Calculated properties

Within hybrid DFT (HSE06), Ga_Al near the Al2O3/GaN(0001) interface (interface 2, GaN (000-1) (N face)/amorphous Al2O3, d = 4.9 Å into the Al2O3, site bonded to 5 O atoms) (remark: one site in one model; shallow levels aren't counted) is found to have a thermodynamically stable charge state for all Fermi levels in the GaN gap of 0.00 e.
a near-interface Si dangling bond with three N back-bonds at Si3N4/GaN(1-100) (4.5 Å deep in a-Si3N4, measured from interface 1) was studied in hybrid DFT (HSE06) (remark: one site in one model; shallow levels aren't counted), where its thermodynamically stable charge state for all Fermi levels in the GaN gap equals 1 e.
Within HISS, a Ga DB (N_3 back-bonds) with added H, SiO2 on polar GaN, near-interface (interface 1 (SiO2 on Ga-polar GaN(0001)), 0.6 Å into the GaN) (remark: one site in one model; shallow levels aren't counted; a lower structure may be missing; a form with H as a separate proton is probably lower) is found to have a thermodynamically stable charge state for all Fermi levels in the GaN gap of 0.00 e.